Calculated properties

* C$_7$Ta$_4$V$_3$ (R-3m, no. 166): PET-OMat-S (machine-learned potential) bulk modulus 294 GPa